crystal & system & functional & remark & result \\
\hline
hydroxylated ($\bar{1}$11) surface of monoclinic ZrO$_2$ with 4.5 bridging OH groups per nm² & surface Zr atom (bonded to 6 O, and to O of the adsorbate; 1.3 Å below the adsorbate-free surface's top heavy atom) beside reacted H2O2 (split into HO2 (on Zr) and H (on O)), surface concentration Γ = 0.75 nm⁻² & HSE06 ΔSCF on r2SCAN+rVV10 geometries & its lab check passed, but had no case like this; other products may be lower; less sure for a transition metal in a compound & Zr 3d5/2 chemical shift referenced to the substrate's own Zr 3d5/2 line 0.49 eV \\
the gas-phase dissociative electron attachment e⁻ + tBuF → tBu⁻ + F & parent molecule: tert-butyl fluoride & B2GP-PLYP-D3(BJ)//ωB97X-D3(BJ) & not checked against measurements & thermochemical onset at 0 K 5.01 eV \\
O vacancy with added NH near the interface of HfO2/SiO2 on Si0.75Ge0.25(001) strained to Si & 0.1 Å inside the amorphous SiO$_2$ layer, measured from interface 1 with the upper (001) face of Si$_{0.75}$Ge$_{0.25}$ & HISS & one site in one model; not checked against measurements & passivation reaction energy (negative if exothermic) exchanging atoms with N2 molecules and H2 molecules (Fermi level at mid-gap of Si0.75Ge0.25) -2.12 eV; passivation reaction energy (negative if exothermic) from NH3, releasing H2 (Fermi level at mid-gap of Si0.75Ge0.25) -0.89 eV \\
pseudomorphic Os on Ti(0001) & 2 monolayers & r2SCAN+rVV10 & the slab's magnetism may be an artefact & work function 5.07 eV; nearest-neighbour distance between first-layer atoms and substrate Ti atoms 2.58 angstrom; layer-resolved Hirshfeld spin moment per atom of the top layer, absolute value 0.00 μB; top-layer d-band centroid relative to the Fermi energy -1.48 eV \\
gas-phase reaction Ag(NEt2) → Ag(NHEt) + C2H4 & - & ωB97M(2)//PBE0-D3(BJ) & not checked against measurements; the program warned about an electronic state & one-step activation enthalpy at 298 K 220.6 kJ/mol \\
rocksalt-structured GaN with 8.33% of its cation sites taken by Ca and 8.33% by Ge & no applied stress, one SQS realization with cell contents Ga$_{40}$Ca$_4$Ge$_4$N$_{48}$ & r2SCAN+rVV10 & the same calculation in HSE06 missed its lab check & calculated electronic band gap (counting any defect levels) 1.5 eV \\
interstitial O in amorphous In-Zn-O with an In/Zn atomic ratio of 1/2 & at a site where it rests at charge 0 as a peroxide ion, with O bonded to Zn at 1.95 Å, Zn at 2.30 Å, In at 2.31 Å, and O bonded to Zn at 1.93 Å, Zn at 2.11 Å, Zn at 2.41 Å, Fermi level at the conduction band minimum, against ½O2 & DFT (r2SCAN) & a learned potential made the glass; not checked against measurements, and a related check on crystals missed; a single hole may be bound too weakly; one site in one model & formation energy in charge state -1 0.00 eV \\
dysprosium-doped tetragonal HfO$_2$ (space group P42/nmc) with Dy on 6.25% of its cation sites and compensating vacancies on 1.56% of its O sites & no applied stress, one SQS realization with cell contents Hf$_{30}$Dy$_2$O$_{63}$ & DFT (r2SCAN) & not checked against measurements; the tetragonal cell is distorted, and is tetragonal only on average; the atoms moved further after the cell was relaxed, which leaves some stress & shortest pseudocubic lattice parameter 5.085 angstrom; b$_{pc}$ (a$_{pc}$ ≤ b$_{pc}$ ≤ c$_{pc}$) 5.094 angstrom; long-axis lattice parameter of the pseudocubic cell 5.186 angstrom \\
reaction RhCp(CO)2* → RhCp(CO)* + CO* on Rh(111) precovered with 5.7 NH per nm² & surface cell area 1.57 nm² & rev-vdW-DF2 & this method missed its lab check on clean surfaces' barriers & E$_{TS}$ − E$_{IS}$, with the adsorbed reactant as initial state 0.29 eV; energy of the activated complex relative to the reactant in the gas phase -2.16 eV; TS energy shift, covered minus clean surface, gas-referenced 0.96 eV \\
SiF$_2$_ad → SiF_ad + F_ad on δ-Ni$_2$Si (100) (Ni-terminated, axes b < a < c) & - & RPBE//rev-vdW-DF2 & not checked against measurements & Δ$_r$E for separately adsorbed species 0.38 eV \\
gas-phase reaction SiCl2(OH)2 → SiCl(OH)2 + Cl & - & a collision-limit estimate on CCSD(T)//PBE0-D3(BJ) & not checked against measurements & log₁₀ of the upper-bound high-pressure-limit rate coefficient in s⁻¹ at 200 °C -35.1; log₁₀ of the upper-bound high-pressure-limit rate coefficient in s⁻¹ at 300 °C -26.0; log₁₀ of the upper-bound high-pressure-limit rate coefficient in s⁻¹ at 400 °C -19.6 \\
Ag single atom on free-standing 1L 1H-MoS$_2$ with an opposite-face S divacancy at minimum separation, at 6% biaxial tensile strain & as adsorbed, periodic sheet model with 79 atoms & r2SCAN+rVV10 & - & highest occupied level relative to vacuum on the atom side -5.62 eV; E$_{LUMO}$ vs. vacuum level on the side with the atom -5.17 eV \\